Simulation summary

pre-reaction complex for the gas-phase abstraction reaction Hf(CH3O)4 + Br → Hf(CH3O)3(HCHO) + HBr, calculated as a doublet; ωB97X-D3(BJ); fragment spin population of reactant 1: 0.40
product adduct in the gas-phase ligand-exchange reaction of WH3Br2 with SiH4 to give WH4Br and SiH3Br, calculated as a doublet; ωB97X-D3(BJ); fragment spin population of reactant 1: 0.89
product complex of the gas-phase abstraction Ni(tmeda)Cl2 + O → Ni(CH3N(CH2)CH2CH2N(CH3)CH3)Cl2 + OH, triplet; tmeda: tetramethylethylenediamine; ωB97X-D3(BJ) (remark: spin-contaminated); fragment spin population of reactant 1: 1.32
product complex for the gas-phase abstraction reaction NiCl2 + GeH3 → NiCl + GeH3Cl, calculated as a doublet; ωB97X-D3(BJ); fragment spin population of reactant 1: 0.98